We ran r2SCAN+rVV10 with HSE06 band edges on Nb on Th's site in ThCl4 (I41/amd) (remark: further charges may be stable) and found that its unpaired-electron count n_unp at a net charge of +1 is 0.00, its unpaired-electron count n_unp at a net charge of 0 is 1, its unpaired-electron count n_unp at a net charge of -1 is 2 and its unpaired-electron count n_unp at a net charge of -2 is 3.

When La on Ca's site in Li4Ca2MgSi2N6 (C2/m) is calculated with r2SCAN with HSE06 band edges (remark: further charges may be stable), the unpaired-electron count n_unp at a net charge of +1 is 0.00 and the unpaired-electron count n_unp at a net charge of 0 is 1.